Co in P63/mmc, S trapped at a vacancy, ferromagnetic, vacancies in equilibrium, under 1 bar each of H2S and H2, if no compound forms / r2SCAN on rescaled RPBE geometries (remark: not checked against measurements; this functional tends to overestimate metals' moments) / log10 of the sulfur solubility (atoms per host atom) at 100 °C -9.9 / log10 of the sulfur solubility (atoms per host atom) at 400 °C -5.9 / log10 of the sulfur solubility (atoms per host atom) at 800 °C -3.8